Formula & Case & Theory & Remark & Result \\
\hline
bare C-type (bixbyite) In2O3(111) & etch step Br2(g) → Br (on 1 O) + Br (on 2 In) (Br2 breaking its Br-Br bond), A_cell = 1.78 nm² & rev-vdW-DF2//r2SCAN+rVV10 & not checked against measurements; a barrierless path may exist; a lower path may exist & barrier height ΔE‡ above the adsorbed pre-reaction complex 0.20 eV; ΔETS vs. isolated reactants -0.60 eV; energy barrier for the reverse reaction 0.71 eV \\
crystalline SiGe (F-43m) containing 6.25 O_Si impurities per hundred Si sites (1.5×10²¹ cm⁻³) & ordered alloy, periodic array of neutral dopants, at the undoped r2SCAN lattice, site symmetry mm2, no spin-orbit coupling & TASK on r2SCAN geometries & not checked against measurements; the host is distorted throughout the cell; another form is close in energy, and other methods may prefer it & L-valley energy relative to the conduction band minimum in the undoped host 0.541 eV \\
amorphous oxide with a metal composition of In:Ga:Zn = 1:3:6 & O atom (bonded to 1 In, 1 Ga and 2 Zn; to 1 Ga and 2 Zn without the defect; 3.28 Å from the defect) at an O vacancy with one H 2.5 Å away (charge -1; as H on metal; the missing O was bonded to 1 Ga and 2 Zn; the metals nearest to the vacant site are Zn at 1.3 Å, Ga at 1.7 Å, Ga at 2.8 Å, Zn at 2.9 Å and Zn at 3.4 Å) & r²SCAN & such values missed their lab check; a learned potential made the glass; metals trap two of the electrons, and in HSE06 such forms are almost never as stable as charge +1 & ¹⁷O quadrupole coupling constant (C_Q) 1.97 MHz; EFG asymmetry parameter η 0.81 \\
hydroxylated (-111) surface of monoclinic HfO2 (2.3 terminal OH/nm², 2.3 bridging OH/nm², 2.3 H2O/nm²) & surface Hf atom (bonded to 6 O, and to Cl of the adsorbate; 2.0 Å below the adsorbate-free surface's top heavy atom) beside intact adsorbed HfCl4, surface concentration Γ = 0.76 nm⁻² & HSE06 ΔSCF on r2SCAN+rVV10 geometries & its lab check passed, but had no case like this; its calibration, in a metal, may not carry over; a bond of the surface opens; less sure for a transition metal in a compound & Hf 4f7/2 core ionization energy (relative to the vacuum level of the surface with no adsorbate, calibrated using one experimental peak) 21.21 eV \\
gaseous SiCl2(OSiH3) & name: dichloro(siloxo)silicon & G0W0@ωB97X-D3(BJ)//ωB97X-D3(BJ) & not checked against measurements & negative of the energy of occupied level 1 relative to vacuum, counted from the highest, degenerate levels grouped 9.2 eV; negative of the energy of occupied level 2 relative to vacuum, counted from the highest, degenerate levels grouped 12.0 eV; negative of the energy of occupied level 3 relative to vacuum, counted from the highest, degenerate levels grouped 12.3 eV; negative of the energy of occupied level 4 relative to vacuum, counted from the highest, degenerate levels grouped 12.6 eV; negative of the energy of occupied level 5 relative to vacuum, counted from the highest, degenerate levels grouped 12.9 eV; negative of the energy of occupied level 6 relative to vacuum, counted from the highest, degenerate levels grouped 13.3 eV \\
the gas-phase abstraction Al(CH3CH(CH3)O)(CH3)2 + O → Al(CH3C(CH3)O)(CH3)2 + OH & - & transition-state theory with Eckart tunneling on PBE0-D3(BJ)//ωB97X-D3(BJ) & in ωB97M-V at 300 °C it's limited by collisions, so only an upper bound; overstated, as the saddle lies below the reactants; the pair may be trapped as a complex & log₁₀ of the rate coefficient in cm³ molecule⁻¹ s⁻¹ at 100 °C in the high-pressure limit -9.2; log₁₀ of the rate coefficient in cm³ molecule⁻¹ s⁻¹ at 200 °C in the high-pressure limit -9.2; log₁₀ of the rate coefficient in cm³ molecule⁻¹ s⁻¹ at 300 °C in the high-pressure limit -9.1; log₁₀ of the rate coefficient in cm³ molecule⁻¹ s⁻¹ at 400 °C in the high-pressure limit -9.1 \\
non-crystalline In-Zn oxide of metal composition In:Zn = 1:3 & O atom (bonded to 2 In and 1 Zn; to 3 In and 1 Zn without the defect; 3.22 Å from the defect) at an O vacancy (charge 0; the missing O was bonded to 2 In and 2 Zn; nearest metals In at 1.5 Å, In at 2.0 Å, Zn at 2.5 Å, Zn at 2.9 Å and Zn at 3.0 Å) & HSE06 on r2SCAN geometries & such values missed their lab check; a learned potential made the glass; includes a lasting rearrangement of the glass & ¹⁷O quadrupole coupling constant (C_Q) 3.87 MHz \\
reaction of [Cr(H3SiO4)(H2O)5]²⁺ with H3SiO4⁻ in water to give [Cr(H3SiO4)2(H2O)4]⁺ and H2O & ligand, in any protonation state: silicate & r2SCAN-D4/SMD//B3LYP-D4 with 12 explicit outer waters & the same calculation in ωB97M-V/SMD missed its lab check; the method's mean absolute error on like measurements is 2.9 log units & log₁₀ K_bind (25 °C) 5.1 \\